SiGe9 (space group Cm) | r2SCAN | theoretical smallest direct gap 0.699 eV
BaTiP2S8 (space group P-3), +4.5% biaxial strain in the (0001) plane, other dimensions held | DD-RSH-CAM | theoretical smallest direct gap 1.972 eV
B₃PAsSb (space group Cm), +1.6% axial strain in the [100] direction | HLE17 | theoretical smallest direct gap 1.549 eV
InGa₄P₅ (space group R3m) | HSE06 | theoretical smallest direct gap 2.012 eV